Simulation summary

With r2SCAN+rVV10, we obtain for the (12-30) face of RbMo3Te3 (rubidium molybdenum telluride) (P6_3/m) a surface energy σ of 0.3 J/m^2.
With r2SCAN meta-GGA, we obtain for Ti2WO6 (titanium tungsten oxide) (P-31m) a calculated energy band gap of 0.0 eV.